When AlV2O4 (space group I41/amd) is calculated with r²SCAN+U, the largest atomic magnetic moment is 1.82 μ_B, the μ_0M_s is 0.00 T and the magnetic energy difference ΔE = E_other − EFM (lowest-energy other order) is -194 meV per magnetic atom.

We ran r²SCAN+U+rVV10 on PbMnZrO5 (space group No. 143) (remark: the magnetic order is undecided) and found that its largest atomic magnetic moment is 2.67 μ_B, its μ_0M_s is 0.34 T and its magnetic energy difference ΔE = E_other − EFM (lowest-energy other order) is 0.0 meV per magnetic atom.

When BaFe(AsO4)2 (space group No. 12) is calculated with r²SCAN+U, the largest atomic magnetic moment is 3.39 μ_B, the μ_0M_s is 0.00 T and the magnetic energy difference ΔE = E_other − EFM (lowest-energy other order) is -11 meV per magnetic atom.

When Sn2NbSiS6 (space group No. 1) is calculated with r²SCAN+rVV10, the largest atomic magnetic moment is 0.28 μ_B, the μ_0M_s is 0.00 T, the modulus of the electron spin polarization P(EF) is 0.00 % and the magnetic energy difference ΔE = E_other − EFM (lowest-energy other order) is -9 meV per magnetic atom.

We ran r2SCAN on NbFeGe (space group No. 129) and found that its largest atomic magnetic moment is 2.78 μ_B, its μ_0M_s is 0.00 T, its modulus of the electron spin polarization P(EF) is 0.00 % and its magnetic energy difference ΔE = E_other − EFM (lowest-energy other order) is -16 meV per magnetic atom.

When Sr5C2Te (space group No. 13) is calculated with r2SCAN (remark: the magnetic order is undecided), the largest atomic magnetic moment is 0.04 μ_B, the μ_0M_s is 0.01 T and the modulus of the electron spin polarization P(EF) is 2 %.

We ran r2SCAN on Li2AgF6 (space group P42/mnm) and found that its largest atomic magnetic moment is 0.39 μ_B, its μ_0M_s is 0.00 T and its magnetic energy difference ΔE = E_other − EFM (lowest-energy other order) is -26 meV per magnetic atom.

When TiCoRhIn (space group No. 216) is calculated with r2SCAN, the largest atomic magnetic moment is 1.55 μ_B, the μ_0M_s is 0.00 T, the modulus of the electron spin polarization P(EF) is 0.00 % and the magnetic energy difference ΔE = E_other − EFM (lowest-energy other order) is -52 meV per magnetic atom.

When Fe4ZnSi3 (space group Im-3m) is calculated with PBEsol, the largest atomic magnetic moment is 0.20 μ_B, the μ_0M_s is 0.11 T, the modulus of the electron spin polarization P(EF) is 50 % and the magnetic energy difference ΔE = E_other − EFM (lowest-energy other order) is 4 meV per magnetic atom.

We ran r²SCAN+U+rVV10 on TiTaF7 (space group No. 58) (remark: the magnetic order is undecided) and found that its largest atomic magnetic moment is 0.72 μ_B, its μ_0M_s is 0.10 T and its magnetic energy difference ΔE = E_other − EFM (lowest-energy other order) is 0.0 meV per magnetic atom.

When Co2Pd11In3S2 (space group No. 139) is calculated with r2SCAN (remark: the magnetic order is undecided), the largest atomic magnetic moment is 1.46 μ_B, the μ_0M_s is 0.00 T, the modulus of the electron spin polarization P(EF) is 0.00 % and the magnetic energy difference ΔE = E_other − EFM (lowest-energy other order) is 0.0 meV per magnetic atom.

When CrNiSi2 (space group No. 11) is calculated with r2SCAN, the largest atomic magnetic moment is 1.81 μ_B, the μ_0M_s is 0.00 T, the modulus of the electron spin polarization P(EF) is 0.00 % and the magnetic energy difference ΔE = E_other − EFM (lowest-energy other order) is -67 meV per magnetic atom.

When Fe2Ru3RhSn2 (space group No. 115) is calculated with r2SCAN, the largest atomic magnetic moment is 3.39 μ_B, the μ_0M_s is 0.90 T, the modulus of the electron spin polarization P(EF) is 52 % and the magnetic energy difference ΔE = E_other − EFM (lowest-energy other order) is 206 meV per magnetic atom.

We ran r²SCAN+rVV10 on Y2Ni2S5 (space group No. 36) and found that its largest atomic magnetic moment is 1.32 μ_B and its μ_0M_s is 0.00 T.

We ran r2SCAN on Ti5Cu8Al3 (space group No. 221) and found that its largest atomic magnetic moment is 0.97 μ_B, its μ_0M_s is 0.14 T, its modulus of the electron spin polarization P(EF) is 5 % and its magnetic energy difference ΔE = E_other − EFM (lowest-energy other order) is 25.7 meV per magnetic atom.

We ran r2SCAN on CsTiF3 (space group P-6m2) and found that its largest atomic magnetic moment is 0.66 μ_B, its μ_0M_s is 0.00 T and its magnetic energy difference ΔE = E_other − EFM (lowest-energy other order) is -3 meV per magnetic atom.

When V2OCl4 (space group P42/m) is calculated with r²SCAN+U+rVV10, the largest atomic magnetic moment is 1.45 μ_B, the μ_0M_s is 0.33 T and the magnetic energy difference ΔE = E_other − EFM (lowest-energy other order) is 1 meV per magnetic atom.

When La2NiSnS6 (space group No. 14) is calculated with r²SCAN+rVV10, the largest atomic magnetic moment is 1.44 μ_B, the μ_0M_s is 0.00 T and the magnetic energy difference ΔE = E_other − EFM (lowest-energy other order) is -6 meV per magnetic atom.

We ran r²SCAN+U on Cu2FeF6 (space group No. 1) and found that its largest atomic magnetic moment is 4.04 μ_B, its μ_0M_s is 0.00 T, its modulus of the electron spin polarization P(EF) is 0.00 % and its magnetic energy difference ΔE = E_other − EFM (lowest-energy other order) is -8 meV per magnetic atom.

We ran HSE06 on RbNaCoMnSe3 (space group No. 19) and found that its largest atomic magnetic moment is 4.30 μ_B, its μ_0M_s is 0.00 T and its magnetic energy difference ΔE = E_other − EFM (lowest-energy other order) is -104 meV per magnetic atom.

When Y2Co2Se5 (space group C2/m) is calculated with r²SCAN+rVV10, the largest atomic magnetic moment is 2.29 μ_B, the μ_0M_s is 0.00 T and the magnetic energy difference ΔE = E_other − EFM (lowest-energy other order) is -117 meV per magnetic atom.

When Sr2HfZn (space group No. 129) is calculated with r2SCAN (remark: the magnetic order is undecided), the largest atomic magnetic moment is 0.02 μ_B, the μ_0M_s is 0.01 T and the modulus of the electron spin polarization P(EF) is 11 %.

We ran r²SCAN+rVV10 on CuHg3AlO5 (space group No. 14) and found that its largest atomic magnetic moment is 0.59 μ_B, its μ_0M_s is 0.00 T and its magnetic energy difference ΔE = E_other − EFM (lowest-energy other order) is -24 meV per magnetic atom.

When LuVBi2 (space group No. 164) is calculated with r²SCAN+rVV10, the largest atomic magnetic moment is 1.42 μ_B, the μ_0M_s is 0.02 T and the modulus of the electron spin polarization P(EF) is 5 %.

We ran r2SCAN on SmFe4B (space group No. 191) (remark: 4f moments left out) and found that its largest atomic magnetic moment is 2.81 μ_B, its μ_0M_s is 1.22 T, its modulus of the electron spin polarization P(EF) is 13 % and its magnetic energy difference ΔE = E_other − EFM (lowest-energy other order) is 19 meV per magnetic atom.

When Fe7Al (space group No. 12) is calculated with r2SCAN, the largest atomic magnetic moment is 2.70 μ_B, the μ_0M_s is 2.15 T, the modulus of the electron spin polarization P(EF) is 23 % and the magnetic energy difference ΔE = E_other − EFM (lowest-energy other order) is 138 meV per magnetic atom.

We ran r2SCAN on Fe4Ge3 (space group No. 164) and found that its largest atomic magnetic moment is 2.86 μ_B, its μ_0M_s is 0.00 T, its modulus of the electron spin polarization P(EF) is 0.00 % and its magnetic energy difference ΔE = E_other − EFM (lowest-energy other order) is -29 meV per magnetic atom.

When Fe6GaGe (space group P4/mmm) is calculated with r2SCAN, the largest atomic magnetic moment is 2.67 μ_B, the μ_0M_s is 1.83 T, the modulus of the electron spin polarization P(EF) is 32 % and the magnetic energy difference ΔE = E_other − EFM (lowest-energy other order) is 46 meV per magnetic atom.

We ran r²SCAN+rVV10 on Ti4CO2 (space group No. 164) and found that its largest atomic magnetic moment is 0.64 μ_B, its μ_0M_s is 0.00 T, its modulus of the electron spin polarization P(EF) is 0.00 % and its magnetic energy difference ΔE = E_other − EFM (lowest-energy other order) is -30 meV per magnetic atom.

When LiCoBr2F (space group No. 11) is calculated with r²SCAN+U (remark: the magnetic order is undecided), the largest atomic magnetic moment is 2.67 μ_B, the μ_0M_s is 0.18 T and the magnetic energy difference ΔE = E_other − EFM (lowest-energy other order) is 0.0 meV per magnetic atom.

We ran r2SCAN on NaTiHg (space group Pmmn) and found that its largest atomic magnetic moment is 0.96 μ_B, its μ_0M_s is 0.02 T and its modulus of the electron spin polarization P(EF) is 1 %.

We ran r²SCAN+rVV10 on MgCr2S4 (space group C2/m) and found that its largest atomic magnetic moment is 2.73 μ_B, its μ_0M_s is 0.00 T and its magnetic energy difference ΔE = E_other − EFM (lowest-energy other order) is -8.7 meV per magnetic atom.